DFT results

According to transition-state theory on optB88-vdW//r2SCAN+rVV10, tetrakis(dimethylamido)zirconium adsorbed on Co(0001) (clean surface) (surface cell area 0.84 nm², p = 10 Pa) (remark: not checked against measurements; crowded by its periodic images) has a log10 of the equilibrium fractional coverage by the intact molecule, ignoring reactions (250 °C) of 0.0.
At the LAK on r2SCAN geometries level, bulk InAs (F-43m) in which 3.12% of the indium sites are occupied by cadmium (impurity density 5.6×10²⁰ cm⁻³) (periodic dopant array, charge state q = 0, cell fixed to the undoped r2SCAN+rVV10 lattice, no SOC) (remark: the same calculation in HSE06 missed its lab check) shows a calculated change in the band gap on doping (between the host-like band edges) of -0.010 eV.
At the RPBE//rev-vdW-DF2 level, BH$_{3}$* dissociation to BH$_{2}$* + H* on Cl/Mo(110) with 5.3 Cl atoms/nm² (A = 1.12 nm²) (remark: any barrier to entering the layer is left out) shows an energy of the transition state relative to the gas-phase reactant of -1.54 eV.
According to harmonic transition-state theory on rev-vdW-DF2, the reaction MoOI* → MoI* + O* on Si-terminated tetragonal MoSi2(112) (remark: this method missed its lab check on barriers) has a log10 of the forward rate constant in s⁻¹ (200 °C) of 2.5, a log10 of the forward rate constant in s⁻¹ (300 °C) of 4.3, a log10 of the forward rate constant in s⁻¹ (400 °C) of 5.5 and a log10 of the backward rate constant in s⁻¹ (300 °C, per site at unit coverages) of 4.3.
According to r2SCAN-D4//ωB97X-D3(BJ), the gas-phase dissociation Ti(SiH3)(OMe)3 → Ti(SiH3)(OMe)2 + OCH3 (remark: not checked against measurements) has a bond dissociation energy at 0 K of 4.44 eV.
According to binary-encounter-Bethe (BEB) theory on Hartree-Fock orbitals with an ωB97M-V threshold, gaseous TaCl(OH) (name: chloro(hydroxo)tantalum) (remark: not checked against measurements; Hartree-Fock's electronic state may differ from DFT's; a ground state's spin is unsure) has a total electron-impact ionization cross section at 50 eV of 9.92 Å², a total electron-impact ionization cross section at 70 eV of 10.3 Å², a total electron-impact ionization cross section at 100 eV of 9.88 Å², a total electron-impact ionization cross section at 200 eV of 7.78 Å², a total electron-impact ionization cross section at 500 eV of 4.56 Å² and a total electron-impact ionization cross section at 1000 eV of 2.77 Å².
At the LDA level, Y,Ta-codoped polar orthorhombic Hf$_{0.5}$Zr$_{0.5}$O$_{2}$ (Pca2₁) with 3.12% Y and 3.12% Ta on the cation sites (fully relaxed Hf$_{15}$Zr$_{15}$YTaO$_{64}$ supercell, one special quasi-random structure) (remark: not checked against measurements) shows a lattice constant a of 5.201 Å, a lattice constant b of 5.002 Å and a lattice constant c of 5.019 Å.
According to optB88-vdW//rev-vdW-DF2, *CH$_{2}$CHC(CCH)CHC + *O → *CHCHC(CCH)CHC + *OH on Ru(10-15) (remark: the same calculation in rev-vdW-DF2 missed its lab check) has an activation barrier from the separately adsorbed reactants of 1.83 eV.
According to RPBE//PBE0-D3(BJ), the gas-phase reaction MeCpH → cyclo[C(CH2)CHCHCHCH] + H2 (MeCpH: 1-methylcyclopentadiene) (remark: not checked against measurements) has a reaction enthalpy at 298 K of 100.4 kJ/mol.
According to PBEsol on HSE06 geometries, the model's 22 O atoms bonded to two Si in the amorphous SiO2 on the channel's lower face in a stack of ZrO2/SiO2 on Si(001) (remark: atoms' shifts narrowly missed their lab check; one small model of the interface; includes this model's interface dipole) has a mean initial-state O 1s binding-energy shift (relative to the mean line inside the amorphous SiO2 on the channel's upper face) of 0.06 eV, a lowest initial-state O 1s binding-energy shift (relative to the mean line inside the amorphous SiO2 on the channel's upper face) of -0.54 eV and a highest initial-state O 1s binding-energy shift (relative to the mean line inside the amorphous SiO2 on the channel's upper face) of 0.68 eV.
According to transition-state theory on rev-vdW-DF2//r2SCAN+rVV10, the reaction Mo(PhEt)(PhEt·H)* + H2 → Mo(PhEt·H)(H2)* + PhEt (with the co-reactant's H-H bond parted) on amorphous SiO2 with 4.1 OH per nm², carrying the product of O-H* + Mo(PhEt)2 → O-Mo(PhEt)(PhEt·H)* (surface cell area 1.45 nm², p = 10 Pa) (remark: not checked against measurements; a lower path may exist; one patch of a glass that a learned potential made; the precursor's own reaction is doubtful; the slab has a lower form; with estimated vibrations) has a log10 of the rate constant of the reaction from the adsorbed state in s⁻¹ (250 °C) of 0.3.
According to r2SCAN on r2SCAN+rVV10 geometries, intact adsorbed ZrCl4 on bare Si(100), with buckled dimers (p(2×2)) (coverage 0.85 per nm²) (remark: partly dissociated, with a bond stretched by over 18%; at best metastable, as a reacted form is lower) has a shift of the vacuum level by the adsorbate (relative to the adsorbate-free surface) of 0.49 eV.
At the ωB97X-D3(BJ) level, gaseous Mo(CO)5(PF3)⁻ (doublet, anion of: pentacarbonyl(trifluorophosphine)molybdenum) shows a zero-point energy of 1.350 eV.
At the r2SCAN+rVV10 level, erbium-doped tetragonal ZrO$_{2}$ (space group P42/nmc) with Er on 6.25% of its cation sites and compensating vacancies on 1.56% of its O sites (lattice-matched to the polar phase's (111) plane under 0% biaxial strain, own minimum-energy orientation, cation disorder from a single Zr$_{30}$Er$_{2}$O$_{63}$ SQS) shows a density of 6.266 g/cm³ and an effective polar phonon frequency of 226 cm-1.
At the PBE0-D3(BJ)//ωB97X-D3(BJ) level, the dissociation of ZrH$_{3}$Cl into ZrH$_{3}$ and Cl in the gas phase (remark: not checked against measurements) shows a bond dissociation energy at 0 K of 5.23 eV.
According to r2SCAN+rVV10, barium-doped tetragonal Hf$_{0.5}$Zr$_{0.5}$O$_{2}$ (space group P42/nmc) with Ba on 6.25% of its cation sites and compensating vacancies on 3.12% of its O sites (lattice-matched to the polar phase's (111) plane under +2% biaxial strain, own minimum-energy orientation, cation disorder from a single Hf$_{15}$Zr$_{15}$Ba$_{2}$O$_{62}$ SQS) (remark: the tetragonal cell is distorted, and is tetragonal only on average) has a density of 7.889 g/cm³ and an effective polar phonon frequency of 235 cm-1.
At the RPBE-D3//r2SCAN+rVV10 level, adsorbed SF$_{6}$ on amorphous Al$_{2}$O$_{3}$ at an OH coverage of 7.2 groups per nm² (adsorbed without dissociation, 0.90/nm²) (remark: not checked against measurements; one small patch, and a learned potential made the glass; the surface is metastable, as it has a lower form; a bond of the surface opens) shows an adsorption energy (negative if bound) of -0.31 eV.
According to HSE06 ΔSCF on r2SCAN geometries, an O interstitial defect paired with a N atom occupying a C lattice site in 4H-silicon carbide [P6$_{3}$mc, #186] (4H polytype, charge -1, on the C site with 4 Si at 1.89 Å, atom: N with 4 Si at 1.76 to 2.07 Å and 1 O at 2.23 Å, part of the defect) (remark: such values missed their lab check) has a core-level N 1s binding-energy shift (relative to N on C's site at charge +1) of -2.04 eV.
According to HSE06 on r2SCAN geometries, an O atom (bonded to 3 In; 3.33 Å from the defect) at interstitial H (charge -1; as H on metal; nearest metals In at 1.8 Å, In at 2.0 Å, In at 2.8 Å, In at 3.2 Å and In at 3.3 Å) in amorphous In2O3 (remark: such values missed their lab check; a learned potential made the glass; usually not the lowest form at this charge) has a quadrupole coupling C_Q of ¹⁷O of 5.28 MHz.
At the r2SCAN+rVV10 level, a free-standing (001) film of 6 cation layers cut from tetragonal (P42/nmc) HfO2 (indexed on a 3.6 × 3.6 × 5.2 Å cell, at +3% biaxial strain, bare, held to its symmetry) (remark: this method missed its lab check; keeps its phase only while its symmetry is held) shows a change from the bulk in the spacing between cation layers 1 and 2 (counted from the surface, mean of both faces) of 1.3 %, a change from the bulk in the spacing between cation layers 2 and 3 (counted from the surface, mean of both faces) of 0.9 % and a change from the bulk in the spacing between cation layers 3 and 4 (counted from the surface, mean of both faces) of 0.6 %.
At the HSE06 level, Ga-site W near the a-Al$_{2}$O$_{3}$/a-InGaZnO$_{4}$ interface (z = 0.5 Å into amorphous InGaZnO$_{4}$, with z = 0 at interface 1) (remark: one site in one model; shallow levels aren't counted; includes a wider rearrangement of the stack) shows a stable charge across the gap of amorphous InGaZnO4 of 3 e.
At the RPBE at r2SCAN's lattice level, a Zn atom occupying a Ga lattice site paired with a Be atom occupying a Ga lattice site in beta-gallium(III) oxide [C2/m, #12] (charge state -1, on 4-fold and 6-fold coordinated Ga sites, C1 symmetry) shows a mean distance from Be to 2 O neighbours (for the defect's Be) of 1.641 Å.
According to DD-PBE0 on r2SCAN geometries, magnesium interstitial in amorphous LaAlO$_{3}$ (net charge 0, mean of per-cell minimum-energy sites) (remark: not checked against measurements; a learned potential made the glass; charge or spin leaves the guest in some cells) has a solution energy (against a free Mg atom) of -0.40 eV.
According to r2SCAN ΔSCF on r2SCAN+rVV10 geometries, an F atom (in F4H3MoN2; bonded to Mo; accepting 2 H bonds from N; one of 3 alike) of the adsorbed product of the step N-MoF5* + N2H4 → N-MoF4(NHNH2)* + HF (earlier: MoF6 binds at N-H and loses F as HF) on (0001) face of beta-Si$_{3}$N$_{4}$ bearing 6.0 NH$_{2}$ and 6.0 NH species per square nanometre (adsorption density 0.67 nm⁻²) (remark: its lab check passed, but had no case like this; the product may have lower forms) has a core-level F 1s binding energy (from the vacuum level of the adsorbate-free surface, calibrated to one measured line) of 687.36 eV.
At the scalar-relativistic r2SCAN level, an isolated pair of neutral K and Zr atoms (lowest electronic state found, the interaction energy over the bare nuclei's repulsion) (remark: not checked against measurements; r2SCAN's free Zr atom has a configuration that isn't the lowest in CCSD(T)) shows a screening function (1.6 Å apart) of 0.00202, a screening function (1.8 Å apart) of 0.00105, a screening function (2 Å apart) of 0.000530, a screening function (2.2 Å apart) of 0.000262, a screening function (2.4 Å apart) of 0.000112 and a screening function (2.6 Å apart) of 9.56e-06.
At the r2SCAN with a full core hole level, an O atom (of a hydroxyl; neighbours Ga at 1.89 Å (which has 4 O), Ga at 1.89 Å (4 O); H at 1.005 Å; 1.0 Å from the defect) at interstitial H (charge +1; as a hydroxyl; nearest metals Ga at 2.4 Å, Zn at 2.6 Å, Ga at 2.6 Å, Ga at 3.1 Å and Zn at 3.1 Å) in amorphous-phase InGaZnO$_{4}$ (remark: such values missed their lab check; a learned potential made the glass) shows a shift of the onset of the O K-edge absorption (relative to the same atom without the defect) of 1.85 eV and a shift of the centroid of the O K-edge absorption (relative to the same atom without the defect) of 1.25 eV.
At the PBEsol level, a single Mo adatom on Ta(110) with Co in a quarter of its top layer (remark: not checked against measurements; the adatom is metastable, as it's lower once it enters or rearranges the surface; the added element's arrangement is assumed) shows a hopping diffusion barrier in the easiest direction of 1.892 eV and a barrier for exchange with a surface atom of 0.198 eV.
At the unimolecular rate theory on r2SCAN-D4//PBE0-D3(BJ) level, gaseous cyclo[C(CH2CH3)CH2CH2CHCHCH] (partial pressure 10 Pa in 100 Pa of N$_{2}$) (remark: the same calculation in ωB97M-V missed its lab check on main-group rates; faster routes may be missing) shows a log10 of an upper bound on the total one-step unimolecular decomposition rate in s⁻¹ (100 °C) of -15.2, a log10 of an upper bound on the total one-step unimolecular decomposition rate in s⁻¹ (200 °C) of -7.9, a log10 of an upper bound on the total one-step unimolecular decomposition rate in s⁻¹ (300 °C) of -3.2, a log10 of an upper bound on the total one-step unimolecular decomposition rate in s⁻¹ (400 °C) of 0.1 and a temperature at which an upper bound on the total one-step unimolecular decomposition rate reaches 0.01 s⁻¹ of 335 °C.
At the RPBE//rev-vdW-DF2 level, the reaction (Cp)* → cyclo[CCHCHCHCH]* + H* on Ni/Si-terminated NiSi(111) precovered with 13.0 Si per nm² (A = 1.16 nm²) shows an activation barrier from the adsorbed reactant of 1.12 eV, a reverse activation barrier from the separately adsorbed products of 1.31 eV and an energy of the transition state less that on the clean surface, both relative to the gas of 0.20 eV.
At the r2SCAN level, an O atom (bonded to 3 In and 1 Zn; 3.09 Å from the defect) at an O vacancy holding one H (charge -1; as H on metal; the missing O was bonded to 2 In and 1 Zn; nearest metals Ga at 1.1 Å, Zn at 1.8 Å, Zn at 2.0 Å, In at 3.3 Å and Zn at 3.4 Å) in amorphous 3:1:1 indium-gallium-zinc oxide (remark: such values missed their lab check; a learned potential made the glass; it may ionize in a larger cell; metals trap two of the electrons, and in HSE06 such forms are almost never as stable as charge +1) shows a quadrupole coupling C_Q of ¹⁷O of 3.21 MHz and a field-gradient asymmetry η of 0.32.
At the LAK on r2SCAN geometries level, an O atom (of a hydroxyl; neighbours In at 2.17 Å (which has 5 O), In at 2.24 Å (6 O), In at 2.33 Å (6 O); H at 0.977 Å; 0.98 Å from the defect) at interstitial H (charge +1; as a hydroxyl; nearest metals In at 2.5 Å, In at 2.6 Å, In at 2.8 Å, Ga at 3.1 Å and In at 3.1 Å) in amorphous 4:1:1 indium-gallium-zinc oxide (remark: such values missed their lab check; a learned potential made the glass) shows a quadrupole coupling C_Q of ¹⁷O of -6.32 MHz and a field-gradient asymmetry η of 0.39.
At the ωB97M-V//r2SCAN+rVV10 level, the reaction PH3(g) + Cl* → PH2* + HCl(g) (exchange with a surface group; the two bonds swap partners) at a surface Ge atom next to Si on Cl-covered Si(001)-2×1 (surface supercell of 2.36 nm²) (remark: not checked against measurements) shows an adsorption energy before reaction (negative if bound) of -0.15 eV, a reaction energy (from the separated reactants to the separated products) of 0.16 eV and a reaction energy (from the separated reactants to the adsorbed products, before desorption) of 0.40 eV.